First-principles data

Q: What does r2SCAN+rVV10 give for the reaction B-N + H2O → B-OH + H-N of one molecule with one B-N bond in amorphous SiBCN with 8% H (modelled as Si28B24N54C8H10) (at one 1.45 Å bond picked for a low transition state, with the attacked B bonded to 3 N, and the leaving N to 1 H and 2 B at angles of 104° and 118° to the bond, with the molecule beside it, before it reacts) (remark: the glass is a bond-switching model; other bonds change too)?
A: The B–N distance (attacked atom to leaving atom) is 1.45 Å, the r(B_attacked–O_molecule) is 2.70 Å, the distance between the O of the molecule and the transferred H is 1.00 Å and the distance of the transferred hydrogen atom from the leaving nitrogen atom is 2.16 Å.